DFT results

B2GP-PLYP-D3(BJ)//ωB97X-D3(BJ) predicts that the gas-phase dissociative electron attachment e⁻ + SnMe3Ph → SnMe2Ph + CH3⁻ (remark: not checked against measurements) has a thermochemical threshold Eth(0 K) of 2.95 eV. PBEsol gives Ti-doped monoclinic HfO2 (P21/c) with 6.25% of cation sites substituted (coherent with the (001) plane of the polar phase at -3% biaxial strain, in its own most stable orientation, one SQS supercell (Hf30Ti2O64)) (remark: not checked against measurements) an energy difference from the polar Pca2_1 film, E − E_film(Pca2_1) of -58.5 meV per formula unit. r2SCAN+rVV10 predicts that the etch step (*O)3SiF + COF2(g) → (*O)2SiF2 + *OCOF (COF2 breaking the Si-O back bond) on α-cristobalite SiO2(101) with a surface fluorine density of 4.9 nm⁻² (cell area 1.63 nm²) (remark: charges from the smooth valence density) has a sum of the Bader charges of the atoms from the gas phase at the TS of -0.25 e and a combined Bader charge of the atoms originally in the gas phase, with the products still adsorbed of -0.26 e. harmonic transition-state theory on rev-vdW-DF2 gives the Pt(CH3)2 + H → Pt(CH3) + CH4 reaction with all species adsorbed on Pt(111) (remark: this method missed its lab check on barriers) a common logarithm of the rate constant of the forward reaction in s⁻¹ per site, at 200 °C and unit coverages of 3.8, a common logarithm of the rate constant of the forward reaction in s⁻¹ per site, at 300 °C and unit coverages of 5.4, a common logarithm of the rate constant of the forward reaction in s⁻¹ per site, at 400 °C and unit coverages of 6.5 and a log10 of the reverse rate constant in s⁻¹ at 300 °C, per site at unit coverages of 5.1. scalar-relativistic CCSD(T) predicts that an isolated neutral Co–Lu atom pair (most stable electronic state found, E = 0 for the dissociated atoms) (remark: not checked against measurements; less sure, as one determinant describes the pair poorly) has an interatomic potential at 1.4 Å of 12.24 eV and an interatomic potential at 1.5 Å of 6.046 eV. r²SCAN gives a Zn atom (bonded to 4 O; 3.62 Å from the defect) (the higher in coupling of 2 such) at interstitial H (charge +1; as a hydroxyl; nearest metals Zn at 2.2 Å, Zn at 2.4 Å, Zn at 2.4 Å, Ga at 2.6 Å and Zn at 2.8 Å) in In-Ga-Zn oxide (amorphous, 1:3:6 metal atomic ratio) (remark: such values missed their lab check; a learned potential made the glass; includes a lasting rearrangement of the glass) a ⁶⁷Zn NMR quadrupolar coupling parameter C_Q of 31.3 MHz and a quadrupolar asymmetry of 0.21. a collision-limit estimate on ωB97M-V//PBE0-D3(BJ) predicts that the gas-phase reaction GeMe3(OiPr) → GeMe2(OiPr) + Me (remark: not checked against measurements) has a log10 of the upper-bound first-order rate constant (s⁻¹) in the high-pressure limit at 200 °C of -18.2, a log10 of the upper-bound first-order rate constant (s⁻¹) in the high-pressure limit at 300 °C of -11.8 and a log10 of the upper-bound first-order rate constant (s⁻¹) in the high-pressure limit at 400 °C of -7.3. r2SCAN+rVV10 gives a top Cu atom (originally bonded to 4 Cl) carrying 2 hfac (the surface has 2 Cl fewer) on CuCl2(001) facet (1.67 nm² supercell) (remark: a lower magnetic state may exist; its electronic state is in doubt) a q_Bader(Cu) of 1.26 e, a total Bader charge on the ligands of -1.25 e, a displacement of the Cu atom away from the surface of 4.14 Å and a residual coordination number of the Cu atom to the surface of 0.0. LDA on r2SCAN+rVV10 geometries gives a t-HfO2 (001) slab in vacuum (P42/nmc, 2 cation layers) (indexed to lattice parameters 3.6, 3.6 and 5.2 Å, clean slab with relaxed in-plane lattice vectors, no symmetry breaking allowed, areas of the bulk-truncated slab) (remark: not checked against measurements; keeps its phase only while its symmetry is held) a surface energy (mean of both faces) of 0.98 J/m², an energy difference E − Em (m: bulk monoclinic P21/c phase) of 891.6 meV per cation and an abs. face-to-face vacuum-level offset of 0.00 eV. HSE06-D3//r2SCAN+rVV10 predicts that WCl5 adsorbate on NH2/NH-terminated β-Si3N4(0001) (6.0 NH2 nm⁻², 6.0 NH nm⁻²) (adsorbed without dissociation, 0.67/nm²) (remark: not checked against measurements) has an adsorption energy (negative if bound) of -1.82 eV. PBE0-D3(BJ)//ωB97X-D3(BJ) predicts that the gas-phase dissociative ionization e⁻ + Ge(iPr)Cl3 → Ge(iPr)Cl2⁺ + Cl + 2 e⁻ (remark: not checked against measurements) has a thermochemical threshold Eth(0 K) of 11.39 eV. rev-vdW-DF2 predicts that C2H2 adsorbed on the Rh(111) surface has a shortest adsorbate-to-substrate C–Rh bond distance of 2.01 Å, an intra-adsorbate C–H bond length of 1.10 Å and an internal C-C bond length of the adsorbate of 1.39 Å. rev-vdW-DF2 predicts that the reaction 4 TaSi2(s) + Ta((CH3)3CN)(N(CH3)2)3(g) → Si3N4(s) + 5 SiC(s) + 5 TaC(s) + 27/2 H2(g) (remark: this method missed its lab check, putting depositions too far uphill) has a reaction energy from total electronic energies of -6.76 eV, a Gibbs free energy of reaction at 200 °C and 1 bar partial pressure of each gas of -16.00 eV, a Gibbs free energy of reaction at 300 °C and 1 bar partial pressure of each gas of -17.31 eV and a Gibbs free energy of reaction at 400 °C and 1 bar partial pressure of each gas of -18.64 eV. r2SCAN molecular dynamics gives the recoil ejection of OH from the surface of 4H-SiC(0001), with one OH on each top Si atom (OH launched as a whole with 6.957 eV along the outward normal, its O having 1 bond to surface Si and lying 0.41 Å below the outermost atom, 0.98 nm² surface cell, T = 0 K, single trajectory) an OH restoring force (t = 6.34 fs) of 4.22 eV/Å, an OH restoring force (t = 13.87 fs) of 3.04 eV/Å, an OH restoring force (t = 22.73 fs) of 1.73 eV/Å, an OH restoring force (t = 33.23 fs) of 0.98 eV/Å, an OH restoring force (t = 46.73 fs) of 0.49 eV/Å and an OH restoring force (t = 61.73 fs) of 0.28 eV/Å. RPBE//rev-vdW-DF2 predicts that CH3CH(O)CH2NCH adsorbed at the Ni-terminated (100) face of δ-Ni2Si, with axes b < a < c (remark: the same calculation in rev-vdW-DF2 missed its lab check) has a formation energy ΔEf with respect to gaseous CH4, NH3, H2O and H2 of 5.37 eV. r²SCAN gives a Si atom occupying a N lattice site (Si_N) in hexagonal GaN (minimum-energy configuration at every charge state) (remark: not checked against measurements) an algebraically smallest eigenvalue of Pij, the elastic dipole tensor, in the 0 charge state (positive if the crystal expands) of 16.2 eV, an intermediate eigenvalue of the elastic dipole tensor in charge state 0 (positive for lattice expansion) of 22.7 eV and a largest principal value of the elastic dipole tensor in charge state 0 (positive for lattice expansion) of 24.7 eV.